Calculated properties

ordered Cs₀.₅Rb₀.₅H (P4/mmm, #123) was studied in PW91 (remark: doubtful: it includes the strain energy of another functional's geometry), where its energy of mixing from RbH and CsH in the Fm-3m structure equals 10.81 meV/atom.